Hg2MgS5Zn2 (R3m) by GGA-PBEsol (remark: doubtful: two programs disagree under PBEsol) -> lattice thermal conductivity along the c axis at 300 K 0.764 W/(m K)
CuP2Si (I-42d) by PET-MAD-S 1.6 (machine-learned potential) -> lowest optical phonon at the zone centre (negative if imaginary) 114.8 cm⁻¹